Compound; Symmetry; System; Functional; Remark; Result
bare Pt(111); -; band of the antisymmetric Pt-O stretch of O bonded to three Pt (2 modes per cell) at the reacting site after the step RuO4 → RuO3* + O*, 1.1 nm² cell; GGA-PBEsol; "such values missed their lab check in r2SCAN+rVV10; the product may have lower forms"; harmonic freq. (intensity-weighted avg.) 399 cm-1
clean monoclinic HfO2(-111) surface; -; "Si atom (in SiH3; bonded to 3 H, and to O of the surface) of reacted SiH3Cl (split into SiH3 (on O) and Cl (on Hf)), adsorbed at a surface density of 0.76 × 10¹⁴ per cm²"; r²SCAN ΔSCF on r²SCAN+rVV10 geometries; "its lab check passed, but had no case like this; other products may be lower"; Si 2p3/2 binding energy (referenced to the vacuum level of the adsorbate-free surface, calibrated to one measured line) 106.58 eV
gaseous AlH(NH2)2; -; name: diamidohydridoaluminium; G0W0@ωB97X-D3(BJ)//ωB97X-D3(BJ); not checked against measurements; "binding energy of occupied level 2, counted from the highest, with levels of like energy grouped 10.4 eV; binding energy of occupied level 3, counted from the highest, with levels of like energy grouped 11.7 eV; binding energy of occupied level 4, counted from the highest, with levels of like energy grouped 13.6 eV; binding energy of occupied level 5, counted from the highest, with levels of like energy grouped 15.5 eV; binding energy of occupied level 6, counted from the highest, with levels of like energy grouped 16.4 eV; binding energy of occupied level 7, counted from the highest, with levels of like energy grouped 26.1 eV"
amorphous 1:1:2 indium-gallium-zinc oxide; -; "O atom (bonded to 2 In and 1 Ga; 2.92 Å from the defect) at interstitial H (charge +1; as a hydroxyl; nearest metals Ga at 2.4 Å, Zn at 2.5 Å, Ga at 2.7 Å, Zn at 2.8 Å and In at 2.9 Å)"; HSE06 on r²SCAN geometries; "such values missed their lab check; a learned potential made the glass"; oxygen-17 quadrupolar coupling C_Q 5.05 MHz
thermal ALD of Rh on Rh(100) using CpRh(butadiene) followed by H2; -; doses: 10 Pa for 2 s then 100 Pa for 10 s, with 5 s purges; a mean-field microkinetic model on RPBE//rev-vdW-DF2 (worse than guessing on published processes); "this model missed its lab check; the precursor already loosens a ligand as it lands; the model has no sink for the precursor's carbon, so any that stays limits growth; no growth of Rh, with solid C favoured; that may be false, as this functional puts deposition too far uphill"; "net number of Rh atoms deposited per unit area per cycle at 100 °C 0.0075 atoms/nm²; net number of Rh atoms deposited per unit area per cycle at 200 °C 0.030 atoms/nm²; net number of Rh atoms deposited per unit area per cycle at 300 °C 0.017 atoms/nm²; net number of Rh atoms deposited per unit area per cycle at 400 °C 0.013 atoms/nm²"
gadolinium and fluorine co-doped monoclinic Hf0.5Zr0.5O2 (P21/c) with cation-site and anion-site dopant fractions of 12.5% and 6.25% respectively; -; fully relaxed, single Hf14Zr14Gd4O60F4 SQS; r²SCAN; not checked against measurements; ⟨ε∞⟩ 4.50
ZnO (P63mc) with Mn on 6.25% of the Zn sites (2.6×10²¹ cm⁻³); -; periodic array of neutral dopants, at the undoped r2SCAN lattice, no spin-orbit coupling; LAK on r²SCAN geometries; not checked against measurements; "zone-folding-corrected conduction-band group velocity relative to the undoped band's, at the Fermi level that one electron per dopant would give 1; spectral weight of the unfolded conduction band at the level corresponding to one electron per dopant 99 %; site-projected CB weight on Mn (at the filling level for 1 electron/dopant) 2.2 %; projection of the pristine host conduction band onto the atom the dopant replaces, at the Fermi energy assuming one electron per dopant 2.7 %"
Mg_Ga-H complex near the a-Al2O3/a-InGaZnO4 interface; -; depth in a-InGaZnO4 = 2.3 Å, relative to interface 1; TASK; "one site in one model; one charge is only metastable; includes a wider rearrangement of the stack; involves a charge at which the stack's own anions bond to each other; the same calculation in HSE06 missed its lab check"; +2/0 CTL referenced to the VBM of amorphous InGaZnO4 -0.06 eV
RhSi; Pnma, no. 62; Ir diffusion by exchange with a vacancy, substitutional on the Rh site, paired with a Rh vacancy, b < a < c setting; r²SCAN; "not checked against measurements; activation energies built on it missed their lab check"; "diffusion barrier along [100] 3.08 eV; in-plane (001) migration barrier, upper bound 3.34 eV; upper bound on the 3D migration barrier 3.88 eV; E_saddle,max (solute hops) − E_min (solute–vacancy pair) 3.08 eV"
F-Si(110) surface with each top Si atom singly terminated; -; etch step (*Si)(*SiF)2SiF + F2(g) → (*Si)(*SiF)SiF2 + *SiF2 (F2 breaking the Si-Si chain bond), 1.25 nm² supercell; HSE06-D3(BJ)//r²SCAN+rVV10 with a CCSD(T) cluster correction; "not checked against measurements; the molecule's second half may instead land elsewhere or escape"; reaction energy ΔEr (product relative to isolated reactants) -6.98 eV
aqueous acid–base equilibrium [TeCl(OH)3(H2O)2] ⇌ [TeOCl(OH)2(H2O)]⁻ + H⁺ + H2O; -; -; LC-ωPBE-D3(BJ)/SMD//B3LYP-D4 with no outer waters and a literature proton hydration energy; "the same calculation in ωB97M-V/SMD missed its lab check; the method's mean absolute error on like measurements is 4.1 log units"; pK_a at 25 °C 6.1
NH2NH adsorbed on Ru(0001) precovered with 1.3 chd per nm²; -; 1.59 nm² cell, chd: 1,3-cyclohexadiene; optB88-vdW//rev-vdW-DF2; "the same calculation in rev-vdW-DF2 missed its lab check on clean surfaces; the search may have missed a lower arrangement of the layer; the clean surface's cell may differ in width"; shift in adsorption energy vs. the clean surface (positive if weaker) 0.24 eV